Computed values

Ba2CdPoO6 (#225) was studied in TASK, where its calculated widest gap near the Fermi level equals 2.573 eV and its calculated gap between filled and empty levels equals 0.508 eV.
A neutral molybdenum-on-tungsten antisite defect (Mo_W) (next to 5 Se and 1 Te) in W2Mo2Se5Te3 (#6) (24-atom cell) was studied in HSE, where its calculated widest gap near the Fermi level equals 1.271 eV and its calculated gap between filled and empty levels equals 1.271 eV.